DFT results

compound  symmetry  functional  result  measured
Mo3Ge  P4/nmm, No. 129  r2SCAN meta-GGA  mass per unit volume 9.73 g/cm³; formation energy with respect to competing phases 124 meV atom⁻¹; energy of cohesion 5.22 eV atom⁻¹; density of states at the Fermi energy 0.36 per eV per atom  Mo3Ge (β-W type, Pm-3n): density 9.97 g/cm³ (X-ray density)
AgTe  P-3m1, No. 164  r²SCAN+D4  mass per unit volume 7.08 g/cm³; formation energy with respect to competing phases 154 meV atom⁻¹; density of states at the Fermi energy 0.72 per eV per atom  AgTe (empressite, Pnma): density 7.5 g/cm³ (given as specific gravity)
Cs2Ba4Sc22Ge6N17  I4/mmm, No. 139  r2SCAN meta-GGA  mass per unit volume 4.54 g/cm³; formation energy with respect to competing phases 84 meV atom⁻¹; energy of cohesion 5.59 eV atom⁻¹; density of states at the Fermi energy 0.18 per eV per atom  -
Pd5Bi  P-3m1, No. 164  r2SCAN meta-GGA  mass per unit volume 12.52 g/cm³; formation energy with respect to competing phases 17 meV atom⁻¹; energy of cohesion 3.97 eV atom⁻¹; density of states at the Fermi energy 0.57 per eV per atom  -
HoBeSi  P4/nmm, No. 129  r2SCAN meta-GGA  mass per unit volume 6.66 g/cm³; formation energy with respect to competing phases 188 meV atom⁻¹; density of states at the Fermi energy 0.40 per eV per atom  -
Ba3Ta6Si4O26  P-62m  BEEF-vdW  mass per unit volume 5.97 g/cm³; formation energy with respect to competing phases -18 meV atom⁻¹  -
CsTlCaSi4O10  P-1, No. 2  r²SCAN+rVV10  mass per unit volume 4.00 g/cm³; formation energy with respect to competing phases 8 meV atom⁻¹; energy of cohesion 5.99 eV atom⁻¹  -
TiTaC2  R-3m, No. 166  r2SCAN meta-GGA  mass per unit volume 9.86 g/cm³; formation energy with respect to competing phases 10 meV atom⁻¹; energy of cohesion 7.86 eV atom⁻¹; density of states at the Fermi energy 0.28 per eV per atom  -
BaMo3(OH)S3  P21/m  r2SCAN meta-GGA  mass per unit volume 5.15 g/cm³; formation energy with respect to competing phases -7 meV atom⁻¹; energy of cohesion 4.94 eV atom⁻¹  -
ordered K0.5Na0.5LaVO4  P21/m, No. 11  r2SCAN meta-GGA  mass per unit volume 5.07 g/cm³; formation energy with respect to competing phases 42 meV atom⁻¹; energy of cohesion 5.95 eV atom⁻¹  -
CuV2O6  C2/c  r²SCAN+U  mass per unit volume 3.70 g/cm³; formation energy with respect to competing phases 9 meV atom⁻¹  -
Ag2Hg2SiTeSe2S2  C2, No. 5  r2SCAN meta-GGA  mass per unit volume 6.37 g/cm³; energy of cohesion 2.77 eV atom⁻¹  -
Tl2Nb3HS6  P63/mcm  r2SCAN meta-GGA  mass per unit volume 5.99 g/cm³; formation energy with respect to competing phases 11 meV atom⁻¹; energy of cohesion 4.67 eV atom⁻¹; density of states at the Fermi energy 0.13 per eV per atom  -
Rb2NaNbF6  I4/mmm, No. 139  r2SCAN meta-GGA  mass per unit volume 4.11 g/cm³; formation energy with respect to competing phases 19 meV atom⁻¹; energy of cohesion 4.48 eV atom⁻¹  -
KMo6Se2S10  P-1, No. 2  revTPSS  mass per unit volume 4.02 g/cm³; density of states at the Fermi energy 0.36 per eV per atom  -
Mg3Si4H4Br6  P-3m1  r²SCAN+rVV10  mass per unit volume 2.99 g/cm³; energy of cohesion 3.41 eV atom⁻¹  -